Calculated properties

- Magnéli phase V$_8$O$_{15}$: r²SCAN+U volume dependence of the magnetic moment, ∂ln m/∂ln V 0.25, bulk modulus of elasticity 207 GPa